First-principles data

We ran r²SCANh on ThNH in R-3m and found that its average volume per atom is 15.2 Å³ per atom.

We ran r2SCAN on cubic Mn6ZnInC2 in Fm-3m, #225 and found that its average volume per atom is 13.1 Å³ per atom.

When tetragonal Cs4Li2RuP4 in P-42m, #111 is calculated with r2SCAN, the average volume per atom is 31.1 Å³ per atom.

We ran r²SCAN+rVV10 on trigonal Al3AsO6 in P-3, #147 and found that its average volume per atom is 10.4 Å³ per atom.